Task: estimate the DFT (r2SCAN) result for lithium niobite (No. 160).
Answer: main Raman peak position 448 cm-1, strongest Raman peak area as % of total spectral area 64, scattering efficiency of the strongest Raman line 1400 ×10⁻⁹ per cm per sr, spectrally integrated Raman efficiency (all bands) 2200 ×10⁻⁹ per cm per sr and average electronic dielectric constant 8.16

Q: What does r2SCAN+SOC give for n-type conduction in Mg₂P₂Se₆ (No. 148)?
A: The maximum PF/τ at 300 K is 17 ×10¹⁰ W/(m K² s), the maximum PF/τ at 600 K is 39 ×10¹⁰ W/(m K² s) and the maximum PF/τ at 900 K is 62 ×10¹⁰ W/(m K² s).

Task: estimate the DFT (r2SCAN) result for dihafnium sulfide (No. 194).
Answer: phonon cutoff energy 42 meV

Q: What does HSE06+SOC give for n-type conduction in Bi₄Ca₃Ba₂ (No. 14)?
A: The thermoelectric power at 600 K and a carrier density of 1e+18 cm⁻³ is 116 uV/K, the thermoelectric power at 600 K and a carrier density of 1e+19 cm⁻³ is -208 uV/K, the thermoelectric power at 600 K and a carrier density of 1e+20 cm⁻³ is -241 uV/K and the thermoelectric power at 600 K and a carrier density of 1e+21 cm⁻³ is -105 uV/K.

Q: What does DFT (r2SCAN) give for Cu₂Ag₂O₃ (No. 141) (at a temperature of 300 K)?
A: The frequency below which phonons contribute 50% of κL in 100 nm grains is 107 cm-1 and the frequency below which phonons contribute 90% of κL in 100 nm grains is 278 cm-1.

Task: estimate the r2SCAN+U and HSE06 result for molybdenum ferrite (No. 12).
Answer: electronic part of the relative permittivity (εel) 6.52, lattice contribution to the static dielectric constant 5.38, refraction index 2.55, optical birefringence 0.351, reflectivity below the band gap 0.191 and electronic polarizability volume 12.4 Å³ per formula unit

Task: estimate the HSE06+SOC result for n-type conduction in AlGaTe₃ (No. 9).
Answer: thermoelectric power at 600 K and a carrier density of 1e+18 cm⁻³ -483 uV/K, thermoelectric power at 600 K and a carrier density of 1e+19 cm⁻³ -289 uV/K, thermoelectric power at 600 K and a carrier density of 1e+20 cm⁻³ -126 uV/K and thermoelectric power at 600 K and a carrier density of 1e+21 cm⁻³ -60 uV/K

Q: What does DFT (r2SCAN) give for KGaCr2O8 (C2/m)?
A: The average on-site IFC (K) is 31 N/m, the average on-site IFC (Ga) is 249 N/m, the average on-site IFC (Cr) is 1009 N/m and the average on-site IFC (O) is 281 N/m.